With HSE, we obtain for a missing oxygen atom near the interface of o-Hf0.5Zr0.5O2(100) on a-SiO2 (1.8 Å into orthorhombic Hf0.5Zr0.5O2 from interface 2, site bonded to 1 Hf + 2 Zr) (remark: one site in one model; shallow levels aren't counted) a stable charge with the Fermi level at the VBM of orthorhombic Hf0.5Zr0.5O2 of 2 e and a stable charge with the Fermi level at the CBM of orthorhombic Hf0.5Zr0.5O2 of -2 e.